single oxygen vacancy near the interface between (100)-oriented orthorhombic Hf0.5Zr0.5O2 and the amorphous SiO2 beneath it, 4.5 Å into orthorhombic Hf0.5Zr0.5O2 from interface 1, site bonded to 2 Hf + 1 Zr | DFT-HSE06 (remark: one site in one model; shallow levels aren't counted) | stable charge with the Fermi level at the VBM of orthorhombic Hf0.5Zr0.5O2: 2 e | stable charge with the Fermi level at the CBM of orthorhombic Hf0.5Zr0.5O2: 0.00 e